formula	symmetry	system	functional	magnetic moment [Bohr magnetons per atom]
CsHgNiF6	Imma, No. 74	-	DFT (r2SCAN)	0.00
MnFeCo4Ni2	P3m1	-1% biaxial strain in the (0001) plane	DFT (PBEsol)	1.04
SrMgVO4	I4mm	-	optB88-vdW	0.12
ordered FeCuIn0.5Al0.5	P-6m2, No. 187	under an applied pressure of 5 GPa	DFT (PBE)	0.73